crystal & case & method & remark & result \\
\hline
Pb at the coincidence interface of Cu(111) with β-Si3N4(0001) & substituting on the most open Cu site, one solute atom per 0.50 nm², matched at 9:1 surface cells, rotated by 0°, Si3N4 strained by -0.3% and -0.3% & r2SCAN meta-GGA & not checked against measurements; an idealized interface, with no sites tried inside the Si3N4 & solute binding energy relative to a substitutional site in bulk Cu, negative if bound -0.82 eV \\
Rh-doped Cu Σ5 (310)[001] symmetric tilt grain boundary (fcc) & one segregated atom for every 0.81 nm² of boundary & r2SCAN meta-GGA & this method missed its lab check & segregation energy at the most stable site, relative to a substitutional site in bulk Cu (negative = favorable segregation) -0.26 eV \\
P segregated to the coincidence interface between Cu(001) and TiN(001) & substituting at the Cu site of greatest compression, areal density one solute per 0.83 nm², 13:9 cell matching, rotation angle 33.7°, TiN in-plane strains of 1.5% and 1.5% & r2SCAN meta-GGA & not checked against measurements; an idealized interface, with no sites tried inside the TiN & solute binding energy relative to a substitutional site in bulk Cu, negative if bound -0.37 eV \\
iron segregated at the Cu(111)∥Ru(0001) coincidence interface & solute coverage 1 atom per 0.72 nm², 13:12 coincidence cell, 16.1° rotation, Ru strained -2.7% and -2.7% & r2SCAN meta-GGA & not checked against measurements; an idealized interface, with no sites tried inside the Ru & segregation energy at the most stable site, relative to a substitutional site in bulk Cu (negative = favorable segregation) -0.45 eV \\
Ti at the Cu(111)/Ta-terminated rock-salt TaN(111) coincidence interface & Cu-site substitutional solute 3.1 Å off the interface plane, 1 solute per 0.72 nm², 13:9 surface-cell ratio, 13.9° in-plane rotation, TaN under -2.3% and -2.3% strain & r2SCAN meta-GGA & not checked against measurements; an idealized interface, with no sites tried inside the TaN; the partner has distorted & solute binding energy relative to a substitutional site in bulk Cu, negative if bound -0.24 eV \\